| Compound | Symmetry | Theory | Result |
|---|---|---|---|
| orthorhombic SnSeS | Pmn2<sub>1</sub> | r²SCAN+rVV10 | occupied S 3p band center relative to the valence band maximum -2.22 eV |
| triclinic PbHCl<sub>3</sub> | P-1 | r²SCAN+rVV10 | occupied Cl 3p band center relative to the valence band maximum -1.79 eV |
| K2Te3U | C2/m | r²SCAN+rVV10 | occupied Te 5s band center relative to the valence band maximum -10.26 eV; number of 5p electrons per tellurium atom in filled states 4.7; occupied Te 5p band center relative to the valence band maximum -1.82 eV |
| tetragonal Na<sub>2</sub>GeTeS<sub>4</sub> | I-4 | DFT-r2SCAN | occupied Te 5p band center relative to the valence band maximum -2.63 eV; number of 3p electrons per sulfur atom in filled states 4.7; occupied S 3p band center relative to the valence band maximum -2.32 eV |
| hexagonal SnV<sub>3</sub>S<sub>6</sub> | P6<sub>3</sub>/mcm | DFT-r2SCAN | occupied S 3p band center relative to the valence band maximum -3.84 eV |
| GaRhSe3 | P21/m | r²SCAN+rVV10 | occupied Se 4p band center relative to the valence band maximum -3.01 eV |
| orthorhombic KNaCe<sub>2</sub>S<sub>4</sub> | Imma | r²SCAN+rVV10 | occupied S 3p band center relative to the valence band maximum -3.19 eV |
| elpasolite Cs<sub>2</sub>LiLuCl<sub>6</sub> | - | r²SCAN+rVV10 | occupied Cl 3p band center relative to the valence band maximum -1.14 eV |